We ran hybrid DFT (HSE06) on a neutral In vacancy (V_In) in InRh₇ (space group Fm3̄m) (32-atom simulation cell) and found that its density of states N(E) averaged over approximately EF ± 0.4 eV is 0.786 states/eV per atom. We ran DFT (PBEsol) on a Mn-for-Ru substitution (Mn_Ru) (13-fold site) in Ru₃MoSi₂ (space group P4/mmm) (1 in every 12 substituted) and found that its density of states N(E) averaged over approximately EF ± 0.4 eV is 0.521 states/eV per atom.